With r2SCAN+SOC, we obtain for RbSmC₂O₆ (C2/c) a largest on-site spin moment of 4.808 μB and a maximum absolute site-resolved orbital moment m_orb of 0.620 μB.
With r2SCAN meta-GGA, we obtain for a (110)-oriented TiIr₈ surface (I4/mmm) (11.5 Å slab) a density of states within about 0.2 eV of the Fermi energy of 1.187 states/eV per atom.
Calculations on Cl substituting for Se in BeAg2GeSe4 (I-4) (1 in 16) with PET-OMat-S (machine-learned potential) yield a substitutional energy of -0.42 eV.
Calculations on a neutral missing Fe atom (next to 6 Fe, 5 Mn and 3 Ni) in Mn₃Fe₃Ni (R3m) (simulation box of 28 atoms) with r2SCAN meta-GGA (remark: doubtful: the cell may not be fully relaxed) yield a density of states within about 0.4 eV of the Fermi energy of 0.755 states/eV per atom, a spin polarisation of the electronic states near the Fermi level of -46.60 %, a net spin magnetic moment per cell of 75.64 μB and a largest on-site spin moment of 3.697 μB.